DFT results

## methylated amorphous SiO$_{2}$ with 2.8 Si-CH$_{3}$/nm² and 1.4 OH/nm² (model of SiOCH), reaction [C4H10O3P]* + Ru(chd)(CO)3 → [C4H10O3P]Ru(chd)(CO)2* + CO (Ru(chd)(CO)3 = tricarbonyl(1,3-cyclohexadiene)ruthenium) at a full inhibitor layer of butylphosphonic acid (bound by BuPO3H2 + OH* → PC4H10O3* + H2O; 0.7 per nm²), 1.45 nm² supercell
r²SCAN+rVV10 results
remark: not checked against measurements; one patch of a glass that a learned potential made; the slab may have a lower form
reaction energy from the separated reactants to the adsorbed products: 0.84 eV
overall energy change of reaction from isolated reactants to isolated products: 1.02 eV

## MoI* dissociation to Mo* and I* on the Mo(110) surface
r²SCAN+rVV10//rev-vdW-DF2 results
remark: this method puts whole depositions too far uphill
reaction energy at infinite separation of the adsorbed species: -0.11 eV

## dissociation step SiFCH$_{3}$(a) → CH$_{3}$(a) + SiF(a) on the Si-terminated C49-TiSi$_{2}$(021) slab (bulk cell with a < c < b)
RPBE//rev-vdW-DF2 results
remark: not checked against measurements
reaction energy at infinite separation of the adsorbed species: -0.23 eV

## CH$_{3}$N(CH$_{3}$)CH$_{2}$C(CH$_{3}$)(O)O(ads) → CH$_{3}$N(CH$_{3}$)CH$_{2}$C(CH$_{3}$)O(ads) + O(ads) on the Cu(111) surface
r²SCAN+rVV10//rev-vdW-DF2 results
remark: not checked against measurements
reaction energy at infinite separation of the adsorbed species: 0.51 eV

## dissociation step *CH$_{3}$C(C)CH → *CH$_{3}$CCH + *C on the (111) facet of Al$_{3}$Sc terminated by both Al and Sc
optB88-vdW//rev-vdW-DF2 results
remark: not checked against measurements; an adsorbed atom has sunk below the surface
reaction energy at infinite separation of the adsorbed species: -0.14 eV

## decomposition of chemisorbed or physisorbed CH$_{3}$CH to surface-bound CH$_{2}$CH and H on Al/Rh-terminated RhAl(110)
RPBE//rev-vdW-DF2 results
remark: not checked against measurements
reaction energy at infinite separation of the adsorbed species: -0.18 eV

## amorphous HfO2 with 6.7 OH per nm², reaction O-H* + HfI4 → O-HfI3* + HI at a full inhibitor layer of ethanol (bound by EtOH + OH* → C2H5O* + H2O; 5.9 per nm²), less one molecule per cell,, 1.19 nm² cell
rev-vdW-DF2//r²SCAN+rVV10 results
remark: not checked against measurements; one patch of a glass that a learned potential made
overall energy change of reaction from isolated reactants to isolated products: 0.72 eV

## the reaction SiH2N(C(CH3)(NCH3))(CH3)* → Me-amd* + SiH2* on Si-terminated NiSi2(111), Me-amd: N,N'-dimethylacetamidinate
optB88-vdW//rev-vdW-DF2 results
remark: not checked against measurements
reaction energy at infinite separation of the adsorbed species: 0.12 eV

## bare Ru(0001), reaction CCTBA → Co2(CO)6* + C6H10* (CCTBA = dicobalt hexacarbonyl tert-butylacetylene), 1.01 nm² cell
RPBE//r²SCAN+rVV10 results
remark: not checked against measurements; other bonds change too
reaction energy from the separated reactants to the adsorbed products, with the surface annealed: -2.79 eV

## a-Si$_{3}$N$_{4}$ with 4.3 NH$_{2}$/nm² and 4.3 NH/nm², reaction [C4H11N]* + MoCl5 → [C4H11N]·MoCl5 at a full inhibitor layer of butylamine (bound by BuNH2 → C4H11N*; 1.7 per nm²), 1.16 nm² supercell
rev-vdW-DF2//r²SCAN+rVV10 results
remark: not checked against measurements; its edge-sharing tetrahedra may be unusually reactive; one patch of a glass that a learned potential made; the slab has a lower form
reaction energy from the separated reactants to the adsorbed products: -1.73 eV
overall energy change of reaction from isolated reactants to isolated products: -0.52 eV

## CCHCHCHCHC* + O* → CCHCHCHCC* + OH* on Ir(111)
optB88-vdW//rev-vdW-DF2 results
remark: not checked against measurements
reaction energy at infinite separation of the adsorbed species: 0.59 eV

## hfac loss from BOC(CF$_{3}$)(CHC(CF$_{3}$)(O))* to give B* and hfac* on Rh(111), hfac: hexafluoroacetylacetonate
rev-vdW-DF2 results
remark: not checked against measurements
reaction energy at infinite separation of the adsorbed species: 0.92 eV

## H-terminated Si(110) (one H per surface Si atom), etch step (*Si)(*SiH)2SiF + F2(g) → (*SiH)2SiF2 + *SiF (F2 breaking the Si-Si back bond), 1.25 nm² surface cell
RPBE//r²SCAN+rVV10 results
remark: not checked against measurements
ΔE (separated reactants → product): -6.75 eV

## reaction Mo(Cp)* → Mo(cyclo[CCHCHCHCH])* + H* on Si-terminated tetragonal MoSi2(112)
optB88-vdW//rev-vdW-DF2 results
remark: this method puts whole depositions too far uphill
reaction energy at infinite separation of the adsorbed species: 0.12 eV

## Nb(110) whose terrace holds 4.9 Cl atoms per nm², etch step *NbO + *Cl → NbOCl(g) (the Nb is an adatom, and takes Cl from the terrace), 1.23 nm² surface cell
rev-vdW-DF2//r²SCAN+rVV10 results
remark: not checked against measurements; its electronic state is in doubt
reaction energy to the adsorbed products, before desorption: -0.17 eV

## amorphous Al$_{2}$O$_{3}$ with 7.2 OH/nm², reaction [CHO2]* + MoO2Cl2 → Cl* + [CHO2]MoO2Cl* at a full inhibitor layer of HCOOH (bound by HCOOH + OH* → CHO2* + H2O; 4.5 per nm²), 1.11 nm² supercell
optB88-vdW//r²SCAN+rVV10 results
remark: not checked against measurements; one patch of a glass that a learned potential made; other bonds change too; the slab has a lower form
reaction energy from the separated reactants to the adsorbed products: -0.58 eV